DFT results

LDA gives Al-doped rutile TiO2 with 2 Al replacing Ti and 1 O vacancy per 16 formula units (lowest-energy configuration found, (110) film strained 50% of the way to the IrO2 lattice, space group Cm, ideal rutile axes with a ≤ b) (remark: not checked against measurements; the rutile cell can't hold a distortion that may lower it; for one orientation of the dopants; undoped rutile TiO2 comes out much too soft; includes local shifts around the defects) an average polar displacement of Ti along a of 0.038 Å, a mean Ti polar displacement ⟨ub⟩ of 0.038 Å and a mean polar displacement Δ_Ti along c of 0.075 Å.
transition-state theory on r2SCAN+rVV10 predicts that the reaction Mo(PhEt)2 → Mo(PhEt)* + PhEt* (Mo(PhEt)2 = bis(ethylbenzene)molybdenum) at a full inhibitor layer of butanal (bound by butanal → C4H7O* + ½ H2; 5.9 per nm²) on clean Mo(110) (cell footprint 1.54 nm², gas pressure set to 10 Pa) (remark: not checked against measurements; a surface atom is drawn up, over an unknown barrier; from a constrained structure, not a true saddle; the final products' energy is unknown; with estimated vibrations) has a log10 of the site-normalized net reaction rate in s⁻¹ at 150 °C, with competing channels neglected of -94.5, a log10 of the site-normalized net reaction rate in s⁻¹ at 250 °C, with competing channels neglected of -76.6 and a log10 of the site-normalized net reaction rate in s⁻¹ at 350 °C, with competing channels neglected of -64.4.
ωB97X-D3(BJ) gives the gas-phase oxidative addition Ru(CH3)Cp(CO) + SiH2Cl2 → Ru(SiH2Cl)(CH3)CpCl(CO) (remark: the bond is only partly broken in the product) a Hirshfeld charge on Ru in the product of 0.35 e.
r2SCAN predicts that an O atom (bonded to 4 In; 2.22 Å from the defect) at interstitial H (charge -1; as a hydroxyl; nearest metals In at 2.5 Å, In at 2.5 Å, In at 2.6 Å, In at 2.8 Å and In at 2.8 Å) in amorphous In2O3 (remark: not checked against measurements; a learned potential made the glass; it may ionize in a larger cell; metals trap two of the electrons, and in HSE06 such forms are almost never as stable as charge +1; includes a lasting rearrangement of the glass; without the cell's charged background, about 0.2 eV higher per unit of positive charge; with the core hole its sign may differ) has an initial-state O 1s core-level binding energy shift relative to the O average in the defect-free film of 0.14 eV and an initial-state O 1s core-level binding energy shift relative to the same atom in the defect-free structure of -0.11 eV.
r2SCAN ΔSCF on r2SCAN+rVV10 geometries gives a Cl atom (in Cl2Ti; bonded to Ti, and to Ir of the surface) of the adsorbed product of the step TiCl3* → TiCl2* + Cl* (earlier: TiCl4 dissociates at its bond to Cl) on clean Ir(111) (θ = 0.98 nm⁻²) (remark: its lab check passed, but had no case like this; the product may have lower forms) a Cl 2p3/2 BE (vs. EF, one-point calibration to experiment) of 198.54 eV.
ωB97M-V without VV10//ωB97X-D3(BJ) predicts that gaseous HfEtCl2 (name: dichloro(ethyl)hafnium) has an electric dipole moment of 1.51 D.
r2SCAN gives a Zn atom (bonded to 5 O; 3.29 Å from the defect) at interstitial H (charge -1; as H on metal; nearest metals Zn at 1.6 Å, In at 2.0 Å, Zn at 2.3 Å, Zn at 2.8 Å and In at 3.3 Å) in amorphous In-Zn oxide (In:Zn = 1:2) (remark: such values missed their lab check; a learned potential made the glass; usually not the lowest form at this charge) a ⁶⁷Zn quadrupolar coupling constant C_Q of 12.3 MHz and a η (EFG) of 0.36.
r2SCAN-D4//ωB97X-D3(BJ) gives the gas-phase dissociative ionization e⁻ + SiCl2I2 → SiCl2I⁺ + I + 2 e⁻ (remark: not checked against measurements) an Eth (thermochemical, 0 K) of 10.56 eV.
transition-state theory on rev-vdW-DF2//r2SCAN+rVV10 predicts that (2,4-dimethylpentadienyl)(ethylcyclopentadienyl)ruthenium adsorbed on a full inhibitor layer of acetylacetone (enol) (bound by Hacac + NH2* → C5H7O2* + NH3; 3.4 per nm²) on amorphous Si3N4 with 4.3 NH2 and 4.3 NH per nm² (1.16 nm² cell, gas at 10 Pa) (remark: not checked against measurements; one patch of a glass that a learned potential made; the slab has a lower form; with estimated vibrations) has a log10 of the equilibrium site occupancy (fraction of sites) by the intact molecule at 250 °C, neglecting reactions of -9.6.
transition-state theory on ωB97M-V//r2SCAN+rVV10 predicts that the reaction Si2H6(g) → Si2H5* + H* (dissociative adsorption) at the two atoms of one dimer (bare Ge and bare Ge) on otherwise H-saturated Si(001)(2×1) (2.36 nm² supercell) (remark: r2SCAN+rVV10 missed its lab check on barriers) has a decadic logarithm of the rate per available site in 1/s, from the gas phase over the barrier, at 1 Torr and 400 °C of 0.9, a decadic logarithm of the rate per available site in 1/s, from the gas phase over the barrier, at 1 Torr and 600 °C of 1.1, a decadic logarithm of the rate per available site in 1/s, from the gas phase over the barrier, at 1 Torr and 800 °C of 1.3, a decadic logarithm of the rate per available site in 1/s, from the gas phase over the barrier, at 1 Torr and 1000 °C of 1.5, a lg(k/s⁻¹), adsorbed state → TS, at 400 °C of 7.8 and a lg(k/s⁻¹), adsorbed state → TS, at 600 °C of 8.7.
PBE0-D3(BJ)/SMD//B3LYP-D4 gives the aqueous cleavage of the Ge-H bond of GeF3-H by HF2⁻ (3 further explicit waters, etchant at 1 mol/L, associative path) (remark: this method missed its lab check; ωB97M-V's barriers for Ge and SiGe are far above those from measured etch rates) an activation free energy at 25 °C (largest rise from the reactants or any earlier minimum) of 56.9 kJ mol⁻¹ and a per-bond log10 TST rate (rate in s⁻¹) for 1 M etchant at T = 25 °C of 2.8.
r2SCAN predicts that Pd (space group Fm-3m) (in shear on (111) along [1-10], other stresses relaxed) (remark: a lower, probably false magnetic state was set aside) has a volume strain εV under 1.4% applied shear strain of 0.0 %, a volume strain εV under 3.5% applied shear strain of 0.0 %, a volume strain εV under 7% applied shear strain of 0.1 %, a volume strain εV under 7.9% applied shear strain of 0.2 %, a volume strain εV under 8.8% applied shear strain of 0.2 % and a volume strain εV under 10.5% applied shear strain of 0.3 %.